Computed values

* SrCoGe3 in I4mm: the RPA on the bulk modulus (on r2SCAN's orbitals) RPA bulk modulus 85.9 GPa